DFT results

[TASK] monoclinic CdGa4P4S (space group Cm), Hg on the Ga site (site 2 of 4), on 1 of 12 sublattice sites: calculated largest eigenvalue gap in the neighborhood of the Fermi level = 1.783 eV, calculated HOMO-LUMO energy gap ΔE_HL = 0.000 eV
[r²SCAN] TaNbMo4P6 (space group P-6m2), As substituting for P (next to 3 Mo and 3 Ta), 1 in 18: energy of substitution = 0.88 eV
[r2SCAN+D3(BJ)-ATM+SOC] rhombohedral ScI3 (scandium triiodide) (space group R-3), freestanding sheet, thickness 1 layer: enthalpy of formation = -1.65 eV/atom
[mBEEF] monoclinic In5Ga2P3Sb4 (space group Cm), neutral P vacancy defect (site 2 of 3), relative to the pure elements, supercell of 42 atoms (remark: doubtful: it includes the strain energy of another functional's geometry): formation energy E_f = 2.14 eV
[r2SCAN+rVV10] AgSeO3 (space group P21/m): N(E) within ~0.2 eV of E_F = 0.658 states/eV per atom
[r²SCAN] (010)-oriented monoclinic ScWN3 surface (space group P21/m), 3.5 Å slab: CBM depth below vacuum = 2.88 eV
[r2SCAN+D3(BJ)] tetragonal Au2InAl3 (space group P-4m2), neutral antisite Au on the In sublattice, 24-atom host supercell: N(E) within ~0.4 eV of E_F = 0.304 states/eV per atom
[HSE12] orthorhombic SrO2 (strontium dioxide) (space group Cmcm), (100) facet, 10.3 Å slab: calculated E_g (direct) = 4.435 eV